Calculated properties

Ga4SnO7 (Pmn21), holes by HSE06 + spin-orbit coupling => Seebeck coefficient at 600 K (doping 1e+18 per cm³) 765 μV/K, Seebeck coefficient at 600 K (doping 1e+19 per cm³) 567 μV/K, Seebeck coefficient at 600 K (doping 1e+20 per cm³) 370 μV/K, Seebeck coefficient at 600 K (doping 1e+21 per cm³) 180 μV/K